Computed values

DFT (r2SCAN) predicts that carbon replacing boron (4-fold site) in potassium octahydrotriborate (P21/m, No. 11) (site fraction 1/12) has a net spin moment of the cell of 0.999 μB and a largest spin moment on one atom of 0.257 μB.
DFT-PBEsol gives scandium replacing niobium (6-fold site) in Nb3B2 (P4/mbm, No. 127) (site fraction 1/18) a density of states within about 0.4 eV of the Fermi level of 0.374 states/eV per atom.